reactant adduct in the vapor-phase protolysis step Ta(CH3)2Cl2I + HI → Ta(CH3)Cl2I2 + CH4, in the singlet electronic state
functional: ωB97X-D3(BJ)
d(H–C) for the bond formed by the reaction: 3.59 Å
H-C Mayer bond order (bond formed by the reaction): 0.00

product complex of the gas-phase protolysis NiCp2 + HBr → NiCpBr + CpH, triplet multiplicity
functional: ωB97X-D3(BJ)
d(H–C) for the bond formed by the reaction: 1.10 Å
H-C Mayer bond order (bond formed by the reaction): 0.91

pre-reaction complex of the gas-phase protolysis Zn(C2H5)2 + (CH3)3CNH2 → Zn((CH3)3CNH)(C2H5) + C2H6, in the singlet electronic state
functional: ωB97X-D3(BJ)
d(H–C) for the bond formed by the reaction: 3.10 Å
H-C Mayer bond order (bond formed by the reaction): 0.00

the transition state of the gas-phase protolysis MoHCp(CO)3 + N2H4 → MoH(NH2NH)(CO)3 + CpH, singlet path
functional: ωB97X-D3(BJ)
bond-forming H···C distance: 1.34 Å
Mayer bond index for the forming H-C bond: 0.56

gas-phase transition state for the protolysis AlH(CH3)2 + HN(CH3)2 → AlH(N(CH3)2)(CH3) + CH4, via the spin-singlet route
functional: ωB97X-D3(BJ)
bond-forming H···C distance: 1.40 Å
Mayer bond index for the forming H-C bond: 0.48

transition state of the gas-phase protolysis MoCp2Cl2 + HI → MoCpCl2I + CpH, triplet channel, reaction step 2 of 2
functional: ωB97X-D3(BJ)
d(H–C) for the bond formed by the reaction: 1.10 Å
H-C Mayer bond order (bond formed by the reaction): 0.92

product complex of the gas-phase silylation Mo(CH2CHCH2)Cp(CO)2 + SiHCl3 → Mo(SiCl3)Cp(CO)2 + CH3CHCH2, in the singlet electronic state
functional: ωB97X-D3(BJ)
d(H–C) for the bond formed by the reaction: 1.10 Å
H-C Mayer bond order (bond formed by the reaction): 0.96

reactant complex of the gas-phase protolysis MgCp2 + CH3OH → Mg(CH3O)Cp + CpH, in the singlet electronic state
functional: ωB97X-D3(BJ)
d(H–C) for the bond formed by the reaction: 1.98 Å
H-C Mayer bond order (bond formed by the reaction): 0.10

the transition state of the gas-phase protolysis Al(CH3)2Cl + HBr → Al(CH3)BrCl + CH4, singlet path
functional: ωB97X-D3(BJ)
bond-forming H···C distance: 1.68 Å
Mayer bond index for the forming H-C bond: 0.19

transition state of the gas-phase protolysis Al(CH3CH(CH3)O)(CH3)2 + CH3OH → Al(CH3CH(CH3)O)(CH3O)(CH3) + CH4, via the spin-singlet route
functional: ωB97X-D3(BJ)
bond-forming H···C distance: 1.47 Å
Mayer bond index for the forming H-C bond: 0.39

the transition state of the gas-phase silylation Pt(CH3)2(cod) + SiH2Cl2 → Pt(SiHCl2)(CH3)(cod) + CH4, singlet path, step 1 of 2; cod: 1,5-cyclooctadiene
functional: ωB97X-D3(BJ)
d(H–C) for the bond formed by the reaction: 2.66 Å
H-C Mayer bond order (bond formed by the reaction): 0.00

transition state of the gas-phase reaction Hf(CH3O)3Cp + SiH(OSiH3)3 → Hf(Si(OSiH3)3)(CH3O)3 + CpH, singlet path; second reactant: a molecular model of a hydride; surface modeled: silica
functional: ωB97X-D3(BJ)
remark: another of the model's groups binds in the highest saddle, which may lie too low
bond-forming H···C distance: 1.12 Å
Mayer bond index for the forming H-C bond: 0.84

the transition state of the gas-phase protolysis Ni(CH2CHCH2)2 + CH3CH2OH → Ni(CH2CHCH2)(CH3CH2O) + CH3CHCH2, singlet path
functional: ωB97X-D3(BJ)
bond-forming H···C distance: 1.35 Å
Mayer bond index for the forming H-C bond: 0.57

the transition state of the gas-phase protolysis Rh(CH2CHCHCH2)Cp + PH3 → Rh(CH2CHCHCH2)(PH2) + CpH, singlet path
functional: ωB97X-D3(BJ)
bond-forming H···C distance: 1.37 Å
Mayer bond index for the forming H-C bond: 0.46